## YB$_2$C$_2$ in P4/mbm
GGA-PBE results
DOS near E$_F$ (about ±0.2 eV): 0.173 states/eV per atom

## Mo$_3$MnAl$_2$ in P4mm
GGA-PBE results
DOS near E$_F$ (about ±0.2 eV): 0.653 states/eV per atom

## MnNi2Al in Fm-3m, (110) surface, 8.1 Å film
GGA-PBEsol results
DOS near E$_F$ (about ±0.2 eV): 0.646 states/eV per atom
spin polarization around the Fermi energy: -19.33 %
largest single-site spin moment (m$_{max}$): 3.594 Bohr magnetons

## BaGe$_5$(110) in Imma, 6.3 Å thick layer
GGA-PBEsol results
DOS near E$_F$ (about ±0.2 eV): 0.267 states/eV per atom

## NiCuAl(11$\bar{2}$0) in P3m1, 6.6 Å thick layer
GGA-PBEsol results
DOS near E$_F$ (about ±0.2 eV): 0.790 states/eV per atom

## InBi(100) in P4/nmm, 12.2 Å thick layer
GGA-PBEsol results
remark: doubtful
DOS near E$_F$ (about ±0.2 eV): 0.508 states/eV per atom

## MnZnSe$_2$(10$\bar{1}$0) in P$\bar{3}$m1, 9.8 Å thick layer
LDA results
DOS near E$_F$ (about ±0.2 eV): 0.221 states/eV per atom
spin polarization around the Fermi energy: -9.34 %
largest single-site spin moment (m$_{max}$): 4.536 Bohr magnetons

## PbSi2 in P3m1, (11-20) surface, 6.3 Å film
GGA-PBE results
DOS near E$_F$ (about ±0.2 eV): 0.316 states/eV per atom

## AlNi, (110) thin film, film thickness ~10 Å
r²SCAN results
DOS near E$_F$ (about ±0.2 eV): 0.475 states/eV per atom

## Ti in Fm-3m, (001) surface, 10.3 Å film
GGA-PBE results
DOS near E$_F$ (about ±0.2 eV): 1.985 states/eV per atom

## HfZrN(100) in Cmmm, 7.5 Å thick layer
r²SCAN results
DOS near E$_F$ (about ±0.2 eV): 0.622 states/eV per atom

## TiSnSSe$_3$ in Pm
LDA results
DOS near E$_F$ (about ±0.2 eV): 0.282 states/eV per atom

## CrB-type VB in Cmcm, (001) surface, 4.5 Å film
PW91 results
remark: doubtful
DOS near E$_F$ (about ±0.2 eV): 0.439 states/eV per atom

## WMn2B4 in Immm, (010) surface, 6.2 Å film
GGA-PBE results
DOS near E$_F$ (about ±0.2 eV): 0.426 states/eV per atom
spin polarization around the Fermi energy: 18.19 %
largest single-site spin moment (m$_{max}$): 2.703 Bohr magnetons

## CoPtAl$_2$(110) in P4/mmm, 4.2 Å thick layer
GGA-PBE results
DOS near E$_F$ (about ±0.2 eV): 0.758 states/eV per atom
spin polarization around the Fermi energy: -23.11 %
largest single-site spin moment (m$_{max}$): 0.645 Bohr magnetons

## AuNiSn, (001) film, about 12 Å thick, with Pb for the outermost Sn
AM05 results
remark: doubtful
DOS near E$_F$ (about ±0.2 eV): 0.651 states/eV per atom